Crystal  Space group  Case  Functional  Result
Se3TaTeW  Imm2, No. 44  neutral interstitial Cu atom, supercell of 24 atoms  r2SCAN+rVV10  near-Fermi-level density of states (DOS, window half-width ≈ 0.4 eV) 0.258 states/eV per atom
B2Ta3(101) slab  P4/mbm, No. 127  t_film = 5.8 Å  HSE12s  computed bandgap 0.0 eV
Fe2LuSi2(100) slab  I4/mmm, No. 139  t_film = 3.9 Å  HSE12s  computed bandgap 0.0 eV
AlAu3Ga2  Pmmn, No. 59  -  N12  computed bandgap 0.0 eV
Sr2Nb2O7  C2/m  (110) surface, 5.6 Å film  HSE03  EA 2.1 eV
AgCuZn2(100) slab  I-4m2, No. 119  t_film = 5.6 Å  PET-MAD-S 1.6 (machine-learned potential)  surface energy 1.2 J m-2
Ru2BiO6  P-31m  -  MACE-MPA-0 (machine-learned potential)  elastic constant C44 39.60 GPa; Hill-averaged Poisson ratio 0.331; longitudinal wave speed cL in a polycrystal 4.439 km s⁻¹; vt (polycrystal) 2.230 km s⁻¹; ΘD (elastic) 315.2 K
RuSn  Pm-3m  -  PBEsol+DMFT  largest lasting magnetic moment of any d shell in the paramagnetic regime 0.060 μB; maximum instantaneous local moment of a d shell 1.428 μB; quasi-particle mass in units of the bare band mass 1.162
lithia (Li2O)  Fm-3m, No. 225  Sc atom occupying a Li lattice site, 1 of 32 replaced  TASK  total spin magnetic moment of the cell 2 μB; largest atomic spin magnetic moment 0.793 μB
indium(III) arsenate (InAsO4)  I4_1/amd, No. 141  (110)-oriented surface, t_film = 9.7 Å  HSE06  computed bandgap 3.6 eV
Ir3Si2  P-3m1, No. 164  -  HSE12  computed bandgap 0.0 eV
Au4LaY  -  (101) surface slab, ca. 10 Å thick, outermost gold exchanged for palladium  HSEsol+SOC  computed bandgap 0.0 eV
Ca2MnO3  Immm, No. 71  -  HSE06  average volume per atom 13 Å^3/atom
HgTe2Zn  Pna2_1, No. 33  -  HISS  computed bandgap 1.3 eV
MoRuV  P4/nmm, No. 129  Cr atom occupying a vanadium lattice site, 1 of 8 replaced  r2SCAN  ΔE_sub 1.2 eV
CaMnP2Rh  I-4m2, No. 119  -  PBEsol+DMFT  largest lasting magnetic moment of any d shell in the paramagnetic regime 0.436 μB; maximum instantaneous local moment of a d shell 1.967 μB; quasi-particle mass in units of the bare band mass 1.366